Computed values

r2SCAN + SOC gives electrons in Ba3Ga2N4 [Pnna] a Seebeck coefficient (1e+21 cm⁻³ doping, 900 K) of -40 μV/K.

HSE06 + SOC gives electrons as charge carriers in 33R-SiC a Seebeck coefficient (1e+18 cm⁻³ doping, 900 K) of -655 μV/K, a Seebeck coefficient (1e+19 cm⁻³ doping, 900 K) of -457 μV/K, a Seebeck coefficient (1e+20 cm⁻³ doping, 900 K) of -263 μV/K and a Seebeck coefficient (1e+21 cm⁻³ doping, 900 K) of -95 μV/K.

HSE06 + SOC predicts that p-type conduction in zinc nickel oxide Zn2Ni3O8 [C2/m] has a Seebeck coefficient (1e+18 cm⁻³ doping, 900 K) of 840 μV/K, a Seebeck coefficient (1e+19 cm⁻³ doping, 900 K) of 641 μV/K, a Seebeck coefficient (1e+20 cm⁻³ doping, 900 K) of 443 μV/K and a Seebeck coefficient (1e+21 cm⁻³ doping, 900 K) of 245 μV/K.

r2SCAN + SOC predicts that p-type conduction in ordered Bi2Te2.5Se0.5 [C2/m] (remark: The undoped crystal's own electrons and holes change the coefficient by 10 μV/K or more up to 10²¹ per cm³ at 300 K, up to 10²¹ at 600 K and up to 10²¹ at 900 K, and the second set's often at heavier doping and lower temperature too. Those values, of which some even have their sign reversed, hang on the overlap, and on giving electrons and holes the same relaxation time. r2SCAN can close a real gap. HSE06 gives these bands no gap) has a Seebeck coefficient (1e+21 cm⁻³ doping, 900 K) of 4 μV/K.

HSE06 + SOC predicts that holes in C11H9CuIN3O [P-1] (remark: The holes are so heavy that they may hop rather than move in bands, which the calculation assumes) has a Seebeck coefficient (1e+21 cm⁻³ doping, 900 K) of 221 μV/K.

HSE06 + SOC gives electrons as charge carriers in titanium platinum silicide TiPtSi [F-43m] a Seebeck coefficient (1e+18 cm⁻³ doping, 900 K) of -734 μV/K, a Seebeck coefficient (1e+19 cm⁻³ doping, 900 K) of -537 μV/K, a Seebeck coefficient (1e+20 cm⁻³ doping, 900 K) of -344 μV/K and a Seebeck coefficient (1e+21 cm⁻³ doping, 900 K) of -188 μV/K.

r2SCAN + SOC gives p-type conduction in lanthanum gold antimonide LaAuSb2 [P4/nmm] (remark: The undoped crystal's own electrons and holes change the coefficient by 10 μV/K or more up to 10²¹ per cm³ at 300 K, up to 10²¹ at 600 K and up to 10²¹ at 900 K, and the second set's often at heavier doping and lower temperature too. Those values, of which some even have their sign reversed, hang on the overlap, and on giving electrons and holes the same relaxation time. r2SCAN can close a real gap. HSE06 gives these bands no gap) a Seebeck coefficient (1e+20 cm⁻³ doping, 900 K) of -25 μV/K.

r2SCAN + SOC predicts that electrons as charge carriers in tantalum ruthenium boride Ta3Ru5B2 [P4/mbm] (remark: The undoped crystal's own electrons and holes change the coefficient by 10 μV/K or more up to 10²¹ per cm³ at 300 K, up to 10²¹ at 600 K and up to 10²¹ at 900 K, and the second set's often at heavier doping and lower temperature too. Those values hang on the overlap, and on giving electrons and holes the same relaxation time. r2SCAN can close a real gap. HSE06 gives these bands no gap) has a Seebeck coefficient (1e+18 cm⁻³ doping, 900 K) of -8 μV/K and a Seebeck coefficient (1e+19 cm⁻³ doping, 900 K) of -8 μV/K.

HSE06 + SOC gives holes in 15R-ZnS [R3m] a Seebeck coefficient (1e+20 cm⁻³ doping, 900 K) of 324 μV/K.

r2SCAN + SOC predicts that electrons as charge carriers in Ca-Rh-In compound CaRhIn4 [Pmma] (remark: The undoped crystal's own electrons and holes change the coefficient by 10 μV/K or more up to 10²¹ per cm³ at 300 K, up to 10²¹ at 600 K and up to 10²¹ at 900 K, and the second set's often at heavier doping and lower temperature too. Those values, of which some even have their sign reversed, hang on the overlap, and on giving electrons and holes the same relaxation time. HSE06 gives these bands no gap) has a Seebeck coefficient (1e+18 cm⁻³ doping, 900 K) of 6 μV/K, a Seebeck coefficient (1e+19 cm⁻³ doping, 900 K) of 6 μV/K, a Seebeck coefficient (1e+20 cm⁻³ doping, 900 K) of 6 μV/K and a Seebeck coefficient (1e+21 cm⁻³ doping, 900 K) of 7 μV/K.

HSE06 + SOC gives electrons as charge carriers in calcium aluminum hydride CaAlH5 [P21/c] a Seebeck coefficient (1e+21 cm⁻³ doping, 900 K) of -63 μV/K.

HSE06 + SOC gives p-type conduction in potassium copper phosphide K3Cu3P2 [R-3m] a Seebeck coefficient (1e+18 cm⁻³ doping, 900 K) of 796 μV/K, a Seebeck coefficient (1e+19 cm⁻³ doping, 900 K) of 597 μV/K, a Seebeck coefficient (1e+20 cm⁻³ doping, 900 K) of 399 μV/K and a Seebeck coefficient (1e+21 cm⁻³ doping, 900 K) of 205 μV/K.

HSE06 + SOC predicts that p-type conduction in Sr(BrO3)2·H2O [C2/c] (remark: The holes are so heavy that they may hop rather than move in bands, which the calculation assumes) has a Seebeck coefficient (1e+18 cm⁻³ doping, 900 K) of 852 μV/K, a Seebeck coefficient (1e+19 cm⁻³ doping, 900 K) of 654 μV/K, a Seebeck coefficient (1e+20 cm⁻³ doping, 900 K) of 455 μV/K and a Seebeck coefficient (1e+21 cm⁻³ doping, 900 K) of 257 μV/K.

HSE06 predicts that electrons in TlHoSe2 [R-3m] has a Seebeck coefficient (1e+18 cm⁻³ doping, 900 K) of -760 μV/K, a Seebeck coefficient (1e+19 cm⁻³ doping, 900 K) of -561 μV/K, a Seebeck coefficient (1e+20 cm⁻³ doping, 900 K) of -365 μV/K and a Seebeck coefficient (1e+21 cm⁻³ doping, 900 K) of -180 μV/K.

HSE06 + SOC gives p-type conduction in TlH5P2O8 [C2/c] a Seebeck coefficient (1e+18 cm⁻³ doping, 900 K) of 795 μV/K, a Seebeck coefficient (1e+19 cm⁻³ doping, 900 K) of 596 μV/K, a Seebeck coefficient (1e+20 cm⁻³ doping, 900 K) of 399 μV/K and a Seebeck coefficient (1e+21 cm⁻³ doping, 900 K) of 205 μV/K.

HSE06 + SOC gives electrons as charge carriers in gold sulfide Au2S [Pn-3m] a Seebeck coefficient (1e+21 cm⁻³ doping, 900 K) of -97 μV/K.

HSE06 + SOC predicts that p-type conduction in copper gold selenide CuAuSe4 [P21/m] has a Seebeck coefficient (1e+18 cm⁻³ doping, 900 K) of -5 μV/K.

HSE06 + SOC predicts that electrons as charge carriers in barium rhodium silicide BaRh2Si9 [C2/c] has a Seebeck coefficient (1e+18 cm⁻³ doping, 900 K) of 81 μV/K and a Seebeck coefficient (1e+19 cm⁻³ doping, 900 K) of 16 μV/K.

HSE06 + SOC gives p-type conduction in calcium tin oxide CaSnO3 [R-3] a Seebeck coefficient (1e+18 cm⁻³ doping, 900 K) of 908 μV/K, a Seebeck coefficient (1e+19 cm⁻³ doping, 900 K) of 710 μV/K, a Seebeck coefficient (1e+20 cm⁻³ doping, 900 K) of 511 μV/K and a Seebeck coefficient (1e+21 cm⁻³ doping, 900 K) of 312 μV/K.

HSE06 + SOC gives p-type conduction in calcium copper nitride CaCuN [P42/mmc] a Seebeck coefficient (1e+18 cm⁻³ doping, 900 K) of 805 μV/K, a Seebeck coefficient (1e+19 cm⁻³ doping, 900 K) of 651 μV/K, a Seebeck coefficient (1e+20 cm⁻³ doping, 900 K) of 454 μV/K and a Seebeck coefficient (1e+21 cm⁻³ doping, 900 K) of 257 μV/K.

r2SCAN + SOC predicts that p-type conduction in magnetoplumbite-type SrAl12O19 has a Seebeck coefficient (1e+18 cm⁻³ doping, 900 K) of 677 μV/K, a Seebeck coefficient (1e+19 cm⁻³ doping, 900 K) of 479 μV/K, a Seebeck coefficient (1e+20 cm⁻³ doping, 900 K) of 282 μV/K and a Seebeck coefficient (1e+21 cm⁻³ doping, 900 K) of 101 μV/K.

r2SCAN + SOC gives electrons as charge carriers in ordered Bi2Te1.5S1.5 [R3m] (remark: The undoped crystal's own electrons and holes change the coefficient by 10 μV/K or more up to 10¹⁹ per cm³ at 300 K, up to 10²⁰ at 600 K and up to 10²⁰ at 900 K, and the second set's often at heavier doping and lower temperature too. Those values, of which some even have their sign reversed, hang on the gap, and on giving electrons and holes the same relaxation time. r2SCAN usually makes a gap too narrow. HSE06 gives these bands a gap of 0.03 eV) a Seebeck coefficient (1e+18 cm⁻³ doping, 900 K) of -6 μV/K and a Seebeck coefficient (1e+19 cm⁻³ doping, 900 K) of -16 μV/K.

r2SCAN + SOC gives p-type conduction in ordered Bi2Te2.5S0.5 [Cm] (remark: The undoped crystal's own electrons and holes change the coefficient by 10 μV/K or more up to 10¹⁹ per cm³ at 300 K, up to 10²⁰ at 600 K and up to 10²⁰ at 900 K, and the second set's often at heavier doping and lower temperature too. Those values hang on the gap, and on giving electrons and holes the same relaxation time. r2SCAN usually makes a gap too narrow. HSE06 gives these bands a gap of 0.04 eV) a Seebeck coefficient (1e+18 cm⁻³ doping, 900 K) of 2 μV/K and a Seebeck coefficient (1e+19 cm⁻³ doping, 900 K) of 17 μV/K.

HSE06 + SOC gives electrons as charge carriers in LiYSiO4 [P21/c] a Seebeck coefficient (1e+21 cm⁻³ doping, 900 K) of -47 μV/K.

r2SCAN + SOC predicts that electrons as charge carriers in Ir-Ga compound IrGa2 [Cmcm] (remark: The undoped crystal's own electrons and holes change the coefficient by 10 μV/K or more up to 10²¹ per cm³ at 300 K, up to 10²¹ at 600 K and up to 10²¹ at 900 K, and the second set's often at heavier doping and lower temperature too. Those values, of which some even have their sign reversed, hang on the overlap, and on giving electrons and holes the same relaxation time. HSE06 gives these bands no gap) has a Seebeck coefficient (1e+18 cm⁻³ doping, 900 K) of 3 μV/K, a Seebeck coefficient (1e+19 cm⁻³ doping, 900 K) of 3 μV/K and a Seebeck coefficient (1e+21 cm⁻³ doping, 900 K) of 7 μV/K.

HSE06 + SOC gives electrons as charge carriers in indium sulfide InS [Pnnm] a Seebeck coefficient (1e+18 cm⁻³ doping, 900 K) of -589 μV/K, a Seebeck coefficient (1e+19 cm⁻³ doping, 900 K) of -392 μV/K and a Seebeck coefficient (1e+21 cm⁻³ doping, 900 K) of -101 μV/K.

r2SCAN + SOC predicts that holes in Sr2SnS3F2 [Pnma] has a Seebeck coefficient (1e+18 cm⁻³ doping, 900 K) of 797 μV/K, a Seebeck coefficient (1e+19 cm⁻³ doping, 900 K) of 598 μV/K, a Seebeck coefficient (1e+20 cm⁻³ doping, 900 K) of 401 μV/K and a Seebeck coefficient (1e+21 cm⁻³ doping, 900 K) of 212 μV/K.

r2SCAN + SOC gives p-type conduction in BiAsTe3 [P21/m] (remark: The undoped crystal's own electrons and holes change the coefficient by 10 μV/K or more up to 10¹⁸ per cm³ at 300 K, up to 10²⁰ at 600 K and up to 10²⁰ at 900 K, and the second set's often at heavier doping and lower temperature too. Those values, of which some even have their sign reversed, hang on the gap, and on giving electrons and holes the same relaxation time. r2SCAN usually makes a gap too narrow. HSE06 gives these bands a gap of 0.40 eV) a Seebeck coefficient (1e+19 cm⁻³ doping, 900 K) of -35 μV/K.

r2SCAN + SOC predicts that p-type conduction in BiAsS3 [Pnma] (remark: The undoped crystal's own electrons and holes change the coefficient by 10 μV/K or more up to 10¹⁹ per cm³ at 900 K, and the second set's often at heavier doping and lower temperature too. Those values hang on the gap, and on giving electrons and holes the same relaxation time. r2SCAN usually makes a gap too narrow. HSE06 gives these bands a gap of 1.29 eV) has a Seebeck coefficient (1e+18 cm⁻³ doping, 900 K) of 68 μV/K.

r2SCAN + SOC gives electrons as charge carriers in ordered Mg0.2Zn0.8S [P3m1] a Seebeck coefficient (1e+18 cm⁻³ doping, 900 K) of -436 μV/K, a Seebeck coefficient (1e+19 cm⁻³ doping, 900 K) of -244 μV/K and a Seebeck coefficient (1e+20 cm⁻³ doping, 900 K) of -95 μV/K.

HSE06 + SOC gives electrons as charge carriers in barium gallium tin phosphide Ba2GaSnP [P21/m] a Seebeck coefficient (1e+19 cm⁻³ doping, 900 K) of 2 μV/K.

HSE06 + SOC gives electrons as charge carriers in gold niobium telluride Au3NbTe4 [P-43m] a Seebeck coefficient (1e+18 cm⁻³ doping, 900 K) of -808 μV/K, a Seebeck coefficient (1e+19 cm⁻³ doping, 900 K) of -621 μV/K, a Seebeck coefficient (1e+20 cm⁻³ doping, 900 K) of -423 μV/K and a Seebeck coefficient (1e+21 cm⁻³ doping, 900 K) of -223 μV/K.